Simulation summary

ordered zincblende Si0.5Ge0.5, beryllium interstitial migration, doubly positive / r2SCAN / migration barrier for 3D diffusion: 0.08 eV